Computed values

r²SCAN+rVV10 gives C₁₃H₁₈ClNO (P1̄, triclinic) a mean Bader charge (C) of 0.13 e, a mean Bader charge (H) of 0.03 e, a mean Bader charge (O) of -1.23 e, a mean Bader charge (N) of -1.02 e and a mean Bader charge (Cl) of 0.04 e.
r2SCAN meta-GGA predicts that Sc₂Ti₂C₃ (C2/m, monoclinic) has a field gradient Vzz (Sc) of -3.41 ×10²¹ V/m², a field gradient's asymmetry (Sc) of 0.31, a quadrupole coupling size (Sc) of 18.1 MHz, a highest NQR line (Sc) of 3.85 MHz, a field gradient Vzz (Ti) of 5.08 ×10²¹ V/m² and a field gradient's asymmetry (Ti) of 0.12.